C9H9ClO3 (space group P21), at 1 GPa
functional: HSE06+D3(BJ)
calculated band gap: 4.22 eV

MnSb₄Se₇ (space group C2/m), spins parallel
functional: DFT (r2SCAN)
net moment: 0.42 μB/atom